As7 Ga6 In1 (I4̄m2, No. 119), neutral vacant As site (VAs) (site 2 of 4), periodic cell with 28 atoms / r2SCAN+SOC / calculated largest spacing between adjacent energy levels near the Fermi level: 0.349 eV / calculated energy gap between occupied and unoccupied states: 0.000 eV
Mn2 Ni1 Rh1 Se8 (C2/m, No. 12) / PBEsol+DMFT (remark: not the ground state) / calculated Eg: 0.00 eV
Cl3 Mo1 S2 (P2₁/c, No. 14), neutral Mo-on-Cl antisite (MoCl) (site 3 of 3), periodic cell with 24 atoms / TASK (remark: doubtful) / M_tot per cell: 0.325 μB / maximum site-projected spin moment: 1.435 μB
Ga1 Ni1 Pt1 Rh1(110) surface (F4̄3m, No. 216), 4.2 Å thick / r²SCAN (remark: doubtful: it includes the strain energy of another functional's geometry) / γ_surf: 1.70 J/m2
AlB2-type yttrium disilicide, substitutional Na on the Si site (NaSi), doped with 2.78% sodium / GGA-PBEsol / N(E) within ~0.4 eV of EF: 0.501 states/eV per atom
H1 S2 Ta1 (R3m, No. 160), nanosheet, 1L / r2SCAN+D3(BJ) / calculated minimum direct energy gap: 3.214 eV
C1 Mo1 N1 Ti1 (P6₃mc, No. 186), substitutional P on the N site (PN), 1 out of 8 / r²SCAN / N(E) within ~0.4 eV of EF: 0.394 states/eV per atom / spin polarization ratio near the Fermi energy: 20.48 % / M_tot per cell: 8.188 μB / maximum site-projected spin moment: 0.530 μB
Pd2 Te3(101̄0) surface (P3̄m1, No. 164), 7.1 Å thick / r²SCAN / N(E) within ~0.2 eV of EF: 0.348 states/eV per atom
Ga3 In5 Te8 (I4/mmm, No. 139), neutral vacant Ga site (VGa) (site 2 of 2), 32-atom supercell, elemental reference states / r2SCAN+SOC (remark: doubtful: it includes the strain energy of another functional's geometry) / ΔEf: -0.05 eV
Mn1 S4 Sn1, nanosheet / N12-SX / EA: 5.85 eV
nickel(II) orthosilicate (Fd3̄m, No. 227), substitutional Ir on the Si site (IrSi), 1 out of 4 / vdW-DF2 / substitutional energy: 7.11 eV
Ca2 Ru1 Zn6(0001) surface (P3̄m1, No. 164), 5.8 Å thick / HSE (remark: doubtful: it includes the strain energy of another functional's geometry) / γ_surf: 0.76 J/m2
Ba1 Cd1 O1 Po1(112̄0) surface (P6₃mc, No. 186), 6.7 Å thick / r2SCAN+D4 / calculated Eg: 2.07 eV
Hf3 O1 (P6₃22, No. 182), substitutional N on the O site (NO), 1 out of 6 / r²SCAN / substitutional energy: 1.58 eV
Ba2In5Al3 (C222), Sn substituting for Al (5-fold site), 1 in 9 / optB88-vdW / N(E) within ~0.4 eV of EF: 0.320 states/eV per atom
Ga2 Ir1 Sr2(010) surface (C2/m, No. 12), 8.7 Å thick / GGA-PBEsol / average nearest-neighbor distance ⟨dNN⟩: 2.716 Å / extent of the slab's atomic coordinates along the surface normal: 7.123 Å / shortest interatomic distance d_min: 2.425 Å
As4 Ba3 In2 (C2/m, No. 12), substitutional Sn on the In site (SnIn), 1 out of 6 / HSE / calculated energy gap between occupied and unoccupied states: 0.000 eV
CsVF3 (Pm-3m), neutral H interstitial, 30-atom cell, from the pure elements / OFR2 (remark: doubtful: it includes the strain energy of another functional's geometry) / ΔEf: 1.74 eV
Mg1 Pt5 Zn4(101) surface (P4/mmm, No. 123), 8.5 Å thick / GGA-PBEsol / work function φ: 4.44 eV
Fe1 Ga2 Ni5(100) surface (I4/mmm, No. 139), 7.3 Å thick / r²SCAN / N(E) within ~0.2 eV of EF: 0.677 states/eV per atom / spin polarization ratio near the Fermi energy: -48.88 % / maximum site-projected spin moment: 3.329 μB
Pt3 V1 (Pm3̄m, No. 221), substitutional Nb on the Pt site (Nb(Pt)), 1 out of 24 / r²SCAN / lattice constant a: 3.906 Å / average of the 12 shortest interatomic distances from the doping site: 2.760 Å / per-atom volume change ΔV/V0: 0.590 %
B1 La1 Pt1 Rh2 (P2/m, No. 10) / r²SCAN / lattice constant a: 4.254 Å / cell length b: 4.320 Å / unit cell dimension c: 4.318 Å
As1 Ga5 N1 P3(112̄0) surface (R3m, No. 160), 5.6 Å thick / r2SCAN+D3(BJ) / EA: 4.69 eV
In1 Li1 Ni1 Zr1 (F4̄3m, No. 216), neutral In-on-Ni antisite (InNi), periodic cell with 32 atoms / HSE (remark: doubtful) / calculated largest spacing between adjacent energy levels near the Fermi level: 0.600 eV / M_tot per cell: 0.250 μB / maximum site-projected spin moment: 0.020 μB